Compound	Space group	System	Method	Remark	Result	measured
strontium trisulfide (SrS3)	P-42_1m	(100) facet, d_slab = 10.0 Å	LDA	-	ionisation energy 5.3 eV	-
Ga5AlN6	Pmm2	-	r2SCAN+D3(BJ)-ATM	-	calculated largest gap near EF 2.529 eV; calculated energy separation between the highest filled and lowest empty states 2.529 eV	-
Pd5Ag2 (001)	C2/c	d_slab = 10.7 Å	r2SCAN-L	-	workfunction 4.7 eV	-
KIrS2 (11-20)	P-3m1	d_slab = 14.7 Å	optB88-vdW	-	EA 3.0 eV	-
TiVAl2	P4/mmm	neutral V vacancy, 36-atom cell, from the pure elements	r2SCAN+D3(BJ)	-	E_form 1.9 eV	-
alpha-MoB2	P6/mmm	Sb substituting for Mo, 1 in 18	PBEsol	-	substitution energy E_sub 6.0 eV	-
SmC3O6H3	R3m	neutral Li_i, 26 atoms/cell	v2-sregTM	-	DOS within ~0.4 eV of EF 0.234 states/eV per atom; spin polarization near the Fermi level 99.80 %; total spin magnetic moment of the cell 11 μB; highest spin moment of any atom 5.244 μB	-
distrontium silicate (Sr2SiO4)	Fddd	-	AM05	-	formation energy from the elements -3.0 eV per atom	Sr2SiO4 (phase not stated): formation enthalpy = -2302.9 kJ/mol (298 K)
MgPd3P (010)	P2_1/m	d_slab = 7.8 Å	optB86b-vdW	-	workfunction 4.7 eV	-
Ni3AgSn2Sb (010)	Cm	d_slab = 4.1 Å	HSE06	-	workfunction 4.5 eV	-
HfSn2PtSe8	Cm	two-dimensional (2D) nanosheet, 1 layer thick	r2SCAN+rVV10	doubtful: it includes the strain energy of another functional's geometry	formation energy from the elements -0.6 eV per atom	-
ordered ScSe0.25S0.75	P6_3/mmc	neutral V_S (site 2 of 2), 48 atoms/cell	r2SCAN-L	-	DOS within ~0.4 eV of EF 0.520 states/eV per atom	-
Zr6N2O (001)	Pnnm	d_slab = 19.5 Å	LDA	doubtful: it includes the strain energy of another functional's geometry	surface energy γ 2.4 J/m^2	-
Ba2V2O7	C2/m	(110) surface, 12.3 Å film	vdW-DF3-opt2	-	EA 2.4 eV	-
Y2CuCo3Ge4	P-4m2	neutral B interstitial, 30-atom cell, from the pure elements	PBEsol	-	E_form 1.2 eV	-
Ag3Cu4	R-3m	Mg_Ag (next to 12 Ag), 8.33% Mg doping	LDA	-	DOS within ~0.4 eV of EF 0.287 states/eV per atom	-
ScPtSn	P6_3mc	-	PBEsol	-	formation energy from the elements -1.0 eV per atom	-
A15 Nb3Rh	-	Pd_Nb, 1 of 24 replaced	r2SCAN	-	unit-cell edge length a 5.135 Å; average distance from the dopant site to its 14 nearest neighbors 2.980 Å; relative variation of the volume per atom -0.786 %	-
Pd3Nb6S16Br2	P1	long dopant–dopant distance	r2SCAN+D3(BJ)	-	shortest Br–Br distance 5.161 Å	-
Li2AlGaSeTe3	P1	-	AM05	doubtful	effective mass of electrons 0.56 m_0	-
Y7Pt2Se2	Imm2	-	r2SCAN	-	DOS within ~0.4 eV of EF 0.747 states/eV per atom	-
SrMgHfPt2 (100)	I-4m2	d_slab = 4.3 Å	HISS+SOC	doubtful	DOS within ~0.2 eV of EF 0.590 states/eV per atom	-
Tl2PdCl3Br	Amm2	Te_Br, 1 of 4 replaced	mBEEF	-	total spin magnetic moment of the cell 1 μB; highest spin moment of any atom 0.398 μB	-
Ruddlesden-Popper Ba2SnO4	I4/mmm	Ir substituting for Sn, 1 in 5	PBEsol	-	calculated largest gap near EF 1.314 eV; calculated energy separation between the highest filled and lowest empty states 0.000 eV	-